Simulation summary

When YGaI [P-3m1, no. 164] is calculated with HSE06, the theoretical band gap is 0.00 eV. When LaPaO4 [P4/mmm, no. 123] is calculated with r²SCAN, the density is 8.57 g/cm³, the energy above competing phases is 41 meV/atom and the cohesive energy is 7.56 eV/atom.